Computed values

HgSe4SiTl2 [I-42m], neutral V(Si) defect, 32 atoms per supercell, pure elements as reference by LDA (remark: doubtful: it includes the strain energy of another functional's geometry) => defect formation enthalpy ΔHf 3.08 eV
Au6ScZr2 [C2/m], neutral Zr(Au) defect (next to 5 Au, 1 Sc and 4 Zr), 27 atoms per supercell, pure elements as reference by PET-OMAD-S (machine-learned potential) => defect formation enthalpy ΔHf 1.17 eV
Cr3Nb2Si [P6_3/mmc], neutral V(Cr) defect, 36 atoms per supercell, pure elements as reference by r2SCAN => defect formation enthalpy ΔHf 3.12 eV
AsO6PbPt [P312], neutral O(i) defect, 27 atoms per supercell, pure elements as reference by r2SCAN => defect formation enthalpy ΔHf 1.65 eV
copper thiophosphate [P-43m], neutral S(P) defect, 32 atoms per supercell, pure elements as reference by HSE06 (remark: doubtful: it includes the strain energy of another functional's geometry) => defect formation enthalpy ΔHf 3.72 eV
HfS4Se4Zr3 [P3m1], neutral V(Se) defect (next to 1 Hf and 2 Zr), 36 atoms per supercell, pure elements as reference by r2SCAN+SOC (remark: doubtful: it includes the strain energy of another functional's geometry) => defect formation enthalpy ΔHf 3.15 eV
AlNiPPd4 [P4/mmm], neutral V(Ni) defect, 28 atoms per supercell, pure elements as reference by PET-OMat-S (machine-learned potential) => defect formation enthalpy ΔHf 0.54 eV
AlN6Sc4Y [Cm], neutral V(N) defect (next to 2 Al and 4 Sc), 24 atoms per supercell, pure elements as reference by optB86b-vdW (remark: doubtful: it includes the strain energy of another functional's geometry) => defect formation enthalpy ΔHf 3.58 eV
TaW8 [I4/mmm], neutral Ta-on-W antisite (next to 8 W), 27-atom cell, Ta-rich by PBEsol => defect formation enthalpy ΔHf -0.41 eV
Ge2La2Pd5 [P4/mmm], neutral V(La) defect (12-fold site), 36 atoms per supercell, pure elements as reference by r2SCAN+SOC (remark: doubtful: it includes the strain energy of another functional's geometry) => defect formation enthalpy ΔHf 4.21 eV
C6NbTa2W3 [Cm], neutral V(Ta) defect (site 2 of 2), 24 atoms per supercell, pure elements as reference by r2SCAN => defect formation enthalpy ΔHf 6.01 eV
MgO7Zn6 [Imm2], neutral V(Zn) defect (site 2 of 3), 28 atoms per supercell, pure elements as reference by r2SCAN => defect formation enthalpy ΔHf 6.14 eV
CNb10Si6 [P-31m], neutral V(Nb) defect (site 3 of 3), 34 atoms per supercell, pure elements as reference by PBEsol => defect formation enthalpy ΔHf 3.93 eV
Pt6Cu5As [Immm], neutral Pt vacancy (next to 1 As, 7 Cu and 4 Pt), 36-atom cell, from the pure elements by PBEsol => defect formation enthalpy ΔHf 1.48 eV
manganese metal [P6_3/mmc], neutral Mn(i) defect, 36 atoms per supercell, pure elements as reference by r2SCAN+rVV10 (remark: doubtful: the cell, or its vacuum, may be too small for this result) => defect formation enthalpy ΔHf 4.09 eV
Hf3ZrN4 [P-6m2], neutral Zr vacancy, 32-atom cell, from the pure elements by PBEsol => defect formation enthalpy ΔHf 4.37 eV